Calculated properties

With DFT (r2SCAN), we obtain for rhombohedral BTO [R3m] a large-polaron binding energy for holes of 258 meV and an electron polaron binding energy (Fröhlich model) of 221 meV.

Calculations on CB electrons in samarium mononitride (SmN) [Fm-3m] with hybrid DFT (HSE06) yield a Seebeck coefficient at 300 K and a carrier concentration of 1e+18 cm⁻³ of -413 μV K⁻¹, a Seebeck coefficient at 300 K and a carrier concentration of 1e+19 cm⁻³ of -222 μV K⁻¹ and a Seebeck coefficient at 300 K and a carrier concentration of 1e+20 cm⁻³ of -75 μV K⁻¹.